Relaxed structures from a DFT study of a free-standing (100) film of 2 cation layers cut from cubic (Fm-3m) ZrO2; bare

They can include metastable forms, forms that only their symmetry keeps from distorting, and reference structures, such as a clean host or a free molecule. Many lattices were held, and may come from another functional. Learned potentials proposed many of the starting structures, and made any amorphous part.

A film (8 O and 4 Zr atoms), relaxed in r2SCAN+rVV10:
12
Lattice="5.0797 0 0 0 5.0797 0 0 0 18.5" pbc="T T F"
O 1.295 1.294 6.995
O 3.835 3.834 6.995
Zr 0.028 0.028 7.914
Zr 2.568 2.568 7.914
O 3.824 1.284 8.805
O 1.284 3.824 8.805
O 1.265 1.265 9.695
O 3.805 3.805 9.695
Zr 5.059 2.52 10.586
Zr 2.519 5.059 10.586
O 3.794 1.253 11.505
O 1.254 3.793 11.505
